We ran PBE0@PBE on a (110) slab of zincblende gallium nitride (film thickness 9.5 Å) and found that its computed VBM–CBM gap is 3.64 eV. Measurements on bulk GaN (β, F-43m) find a band gap of 3.23 eV (300 K, direct).

When a (010) slab of Y$_{3}$LaO$_{6}$ (#8) (film thickness 5.5 Å) is calculated with DFT-PBEsol, the ionization energy is 3.94 eV.

When SnSTe (#156) is calculated with PBE+D3, the near-Fermi-level density of states (DOS, window half-width ≈ 0.4 eV) is 0.377 states/eV per atom.

We ran DFT-PBE on Y substituting for Ba in Ba3N (P63/mcm) (1 in 18) and found that its near-Fermi-level density of states (DOS, window half-width ≈ 0.4 eV) is 0.931 states/eV per atom.

We ran HSE06@PBE on neutral interstitial cadmium (Cd$_\text{i}$) in Cd$_{4}$SSe$_{2}$Te (#6) (biaxial ε$_{∥}$ = -1%, (001) plane in the ordered lattice's basis, cell size 32 atoms) and found that its computed largest spacing between adjacent energy levels near the Fermi level is 0.557 eV and its computed E$_{LUMO}$ − E$_{HOMO}$ is 0.557 eV.

We ran DFT-PBE on a (110) slab of GeBiTe$_{2}$ (#10) (film thickness 6.2 Å) (remark: doubtful) and found that its near-Fermi-level density of states (DOS, window half-width ≈ 0.2 eV) is 0.190 states/eV per atom.

When a (0001) slab of β-silicon nitride (film thickness 7.3 Å) is calculated with RPBE (remark: doubtful: it includes the strain energy of another functional's geometry), the E$_{surf}$ is 2.46 J/m^2. When Si3N4 (phase not stated) is measured, the mean surface energy is 1.8 J/m² (clean powder).

When a neutral Si vacancy (6-fold site) in Ge3Si3N8 (Imm2) (28-atom cell, from the pure elements) is calculated with DFT-PBE, the formation enthalpy is 8.24 eV.

We ran WC on the neutral tantalum vacancy (V$_\text{Ta}$) in MoWTaN$_{3}$ (#31) (24-atom simulation cell, with respect to the elemental phases) (remark: doubtful: it includes the strain energy of another functional's geometry) and found that its formation enthalpy is 0.99 eV.

When a free-standing 2D crystal of ordered GaSe$_{0.75}$S$_{0.25}$ is calculated with hybrid DFT (HSE06) (remark: doubtful), the electron affinity χ is 3.43 eV.

We ran PET-MAD-S 1.6 (machine-learned potential) on a (110) slab of rocksalt tantalum carbide (#225) (film thickness 4.7 Å) and found that its E$_{surf}$ is 3.83 J/m^2. In experiments on TaC (phase not stated), the mean surface energy is 1.29 J/m² (1373 K).

When a free-standing 2D crystal of NiMnCl$_{2}$Br$_{2}$ (#12) (thickness of 2 layers) is calculated with DFT (LDA), the net magnetic moment μ is 1.17 Bohr magnetons per atom.